DFT results

Within r²SCAN, CuHf3N4 [Pm-3m, cubic] is found to have a density of states within about 0.2 eV of the Fermi energy of 0.286 states/eV per atom.

Sn4SiGe5 [Imm2] (-2% biaxial strain in the (010) plane) was studied in GGA-PBEsol, where its lowest zone-center optical phonon frequency (negative if imaginary) equals 33.17 cm-1.

Li3ClI2 [Imm2] (+1.5% biaxial strain in the (001) plane, other dimensions held) was studied in r²SCAN, where its average nearest-neighbor distance equals 2.539 angstrom, its shortest Li–X distance (X in the first shell) equals 2.396 angstrom and its maximum first-shell Li–neighbour separation r_max equals 2.496 angstrom.

LiGaSeS [I2_12_12_1, orthorhombic] was studied in TASK, where its reciprocal of the direction-averaged inverse hole effective mass equals 0.658 m0.

Within r2SCAN+D3(BJ), Ag5Sn [P-62m, hexagonal] is found to have a density of states within about 0.2 eV of the Fermi energy of 0.302 states/eV per atom.

ZrCu2Ga [Fm-3m] was studied in GGA-PBEsol, where its bulk elastic modulus equals 144 GPa.

InGaBAlP4 [Pm, monoclinic] ([001] axis strained uniaxially by -3.6%) was studied in GFN1-xTB (tight binding), where its strain energy equals 9.020 meV/atom and its uniaxial stress (+ tensile, − compressive) equals -3.837 GPa.

Within HISS, SrRu2Si2 [I4/mmm, tetragonal] is found to have a theoretical bandgap of 0.00 eV.

B2AsSb [R3m, rhombohedral] ([1-100] axis strained uniaxially by +3%) was studied in GW (G0W0@HSE06), where its theoretical minimum direct energy gap equals 1.903 eV.

Within r²SCAN, NaLuO2 [P6_3/mmc, hexagonal] ([1-100] axis strained uniaxially by +1%) is found to have a lattice parameter a of 3.330 angstrom, a c-axis length of 11.16 angstrom, a density of 7.170 g/cm3, an average nearest-neighbor distance of 2.304 angstrom, a shortest O–X distance (X in the first shell) of 2.235 angstrom and a maximum first-shell O–neighbour separation r_max of 2.538 angstrom.

LaYMn2Co2As4 [C222, orthorhombic] (same cell size and shape as LaYMn2Co2P4) was studied in PBEsol+SOC, where its density of states within about 0.2 eV of the Fermi energy equals 0.532 states/eV per atom.

Within GGA-PBEsol, IrPtSi [F-43m, cubic] is found to have a density of states within about 0.2 eV of the Fermi energy of 0.290 states/eV per atom, a ⟨vF⟩ of 10.72 10⁵ m/s, a shear modulus (VRH average) of 98.53 GPa, an isotropic Young's modulus in the Voigt–Reuss–Hill (VRH) scheme of 262.6 GPa, an elastic constant C11 of 484.4 GPa and an elastic constant C12 of 149.4 GPa.

Pb3ZnS2Se2 [R3m, rhombohedral] was studied in HISS (remark: without LO-TO splitting), where its highest phonon wavenumber at q = 0 (without LO–TO splitting) equals 254 cm-1.

Within GGA-PBEsol, Y4Al3GaO12 [P-1, triclinic] (remark: without LO-TO splitting) is found to have a highest phonon wavenumber at q = 0 (without LO–TO splitting) of 701 cm-1.

Ga4S4TeSe [Imm2] was studied in PET-OMAD-S (machine-learned potential) (remark: doubtful: the k-mesh, or the interpolation on it, may be too coarse), where its average linear CTE at 300 K equals 12.52 ppm/°C and its Grüneisen parameter at 300 K equals 0.673.

Within HSE, Ba2RuRhSn2 [P-4m2, tetragonal] is found to have a lowest zone-center optical phonon frequency (negative if imaginary) of 67.72 cm-1.